Q: What does DD-RSH-CAM give for Ti on Al's site in GaAl7N8 in Cm (an ordered alloy, on the 4b site with 4 N neighbours at a mean 1.89 Å) (remark: less sure for a partly filled d or f shell; this method missed its lab check)?
A: The (0/1+) level relative to the valence band maximum is 3.85 eV, the (0/1+) level's depth below the conduction band minimum is 2.14 eV, the (1-/0) level relative to the valence band maximum is 5.41 eV and the (1-/0) level's depth below the conduction band minimum is 0.58 eV.

Q: What does DD-RSH-CAM give for La incorporated on the W sublattice (LaW) in 2H-tungsten disulfide (remark: the carriers may be the host's own; not converged with the cell's size; less sure for a partly filled d or f shell; this method missed its lab check)?
A: The (1-/0) level relative to the valence band maximum is 0.36 eV, the (1-/0) level's depth below the conduction band minimum is 1.26 eV, the (2-/1-) level relative to the valence band maximum is 0.75 eV and the (2-/1-) level's depth below the conduction band minimum is 0.87 eV.

Q: What does HISS give for Ta on Hf's site in HfO2 in Pca21 (net spin 1 μB at charge -2 and 0 μB at charge -3, in a metastable form at charge -3) (remark: one charge is never the lowest (negative U); this method missed its lab check)?
A: The (3-/2-) level relative to the valence band maximum is 6.10 eV and the (3-/2-) level's depth below the conduction band minimum is 0.86 eV.

Q: What does r2SCAN with HSE06 band edges give for a Zn interstitial defect (Zn_i) in α-quartz silica in #154 (remark: a lower state may be missing; an unsure finite-size correction; a charge may not be stable; the host's gap may be too narrow)?
A: The (1+/2+) level relative to the valence band maximum is 4.58 eV and the (1+/2+) level's depth below the conduction band minimum is 3.22 eV.

Task: estimate the r2SCAN result for interstitial As in zinc-blende GaAs in F-43m (in its lowest form at each charge).
Answer: (1-/0) level relative to the valence band maximum 0.70 eV, pressure coefficient of the (0/-1) transition level relative to the valence band maximum 11 meV/GPa and d[EC − ε(0/-1)]/dP 100 meV/GPa

Task: estimate the dielectric-dependent range-separated hybrid r2SCAN result for Cr on Mo's site in free-standing monolayer 2H-MoSe2 (remark: the defect holds the carrier little better than the perfect sheet does; such values missed their lab check).
Answer: (2-/1-) level relative to the valence band maximum 2.67 eV, (2-/1-) level's depth below the conduction band minimum -0.23 eV and absolute (-1/-2) transition level (vacuum level = 0) -3.32 eV

Q: What does r2SCAN with HSE06 band edges give for P incorporated on the Al sublattice (PAl) in CuAu-ordered GaAlAs2 in #115 (alloy with ordered site occupancies)?
A: The (1+/2+) level relative to the valence band maximum is 0.75 eV, the (1+/2+) level's depth below the conduction band minimum is 1.09 eV, the (0/1+) level relative to the valence band maximum is 1.12 eV and the (0/1+) level's depth below the conduction band minimum is 0.73 eV.

Task: estimate the HSE06 result for As incorporated on the O sublattice (AsO) in HZO (HfZrO4) in #4 (ordered alloy, Wyckoff position 2a, neighbors: 2 Zr + 1 Hf + 1 O, mean distance 2.21 Å) (remark: an unsure finite-size correction; the host's gap may be too narrow; not checked against measurements).
Answer: (5+/7+) level relative to the valence band maximum 1.99 eV and (5+/7+) level's depth below the conduction band minimum 3.75 eV

Task: estimate the dielectric-dependent range-separated hybrid r2SCAN result for free-standing SnO monolayer with an Ti adatom (remark: the defect holds the carrier little better than the perfect sheet does; the same atoms are lower as another defect; one charge is never the lowest in HSE06 (negative U); such values missed their lab check).
Answer: (1-/0) level relative to the valence band maximum 5.00 eV, (1-/0) level's depth below the conduction band minimum 0.62 eV and absolute (0/-1) transition level (vacuum level = 0) -2.06 eV

Q: What does HISS give for Si on N's site in β-Si3N4 in P63/m (on the N site with 3 Si neighbours at a mean 1.73 Å, net spin 0 μB at charge +1 and 1 μB at charge 0) (remark: one charge is never the lowest (negative U); this method missed its lab check)?
A: The (0/1+) level relative to the valence band maximum is 4.20 eV and the (0/1+) level's depth below the conduction band minimum is 2.42 eV.

Q: What does dielectric-dependent range-separated hybrid r2SCAN give for Ta_Mo in free-standing monolayer 2H-MoS2 under 2% biaxial tensile strain (remark: a charge is only barely stable; such values missed their lab check)?
A: The (0/1+) level relative to the valence band maximum is 0.04 eV, the (0/1+) level's depth below the conduction band minimum is 2.20 eV and the absolute (+1/0) transition level (vacuum level = 0) is -6.47 eV.

Q: What does r2SCAN with HSE06 band edges + a polaron self-interaction correction give for Y incorporated on the Zr sublattice (YZr) in zirconia (ZrO2) in #29 (remark: a charge may not be stable; less sure for a partly filled d or f shell; the host's gap may be too narrow; the carriers probably lie mostly on the host's atoms; this method missed its lab check)?
A: The (1-/0) level relative to the valence band maximum is 0.73 eV and the (1-/0) level's depth below the conduction band minimum is 4.77 eV.

Task: estimate the HSE06 result for an As interstitial defect (As_i) in ceria (CeO2) (remark: a lower state may be missing; r2SCAN misplaces the host's 4f levels; the host's gap may be too narrow; this method missed its lab check).
Answer: (2+/3+) level relative to the valence band maximum 2.80 eV, (2+/3+) level's depth below the conduction band minimum 0.83 eV, (0/2+) level relative to the valence band maximum 3.05 eV, (0/2+) level's depth below the conduction band minimum 0.58 eV, (1-/0) level relative to the valence band maximum 3.28 eV and (1-/0) level's depth below the conduction band minimum 0.35 eV

Task: estimate the r2SCAN+rVV10 + spin-orbit coupling result for free-standing InSe monolayer with an Na adatom (remark: a shallow level, mostly set by the cell's size; depends on the cell's size; such values missed their lab check).
Answer: (0/1+) level relative to the valence band maximum 1.70 eV, (0/1+) level's depth below the conduction band minimum 0.35 eV and absolute (+1/0) transition level (vacuum level = 0) -4.54 eV

Q: What does r2SCAN with HSE06 band edges + a polaron self-interaction correction give for P incorporated on the Si sublattice (PSi) in zircon-type ZrSiO4 (remark: a charge may not be stable; the host's gap may be too narrow; this method missed its lab check)?
A: The (0/1+) level relative to the valence band maximum is 5.47 eV and the (0/1+) level's depth below the conduction band minimum is 0.98 eV.

Q: What does rev-vdW-DF2 give for an adatom of S on the S face on free-standing monolayer MoSSe (Janus 2H) (remark: such values missed their lab check)?
A: The (0/1+) level relative to the valence band maximum is -0.28 eV, the (0/1+) level's depth below the conduction band minimum is 1.90 eV and the absolute (+1/0) transition level (vacuum level = 0) is -6.15 eV.